Computed values

According to EAM (force field), Al₂AgCu₅ [P4/mmm, No. 123] has a lowest optical phonon at the zone centre (negative if imaginary) of 105.0 cm⁻¹.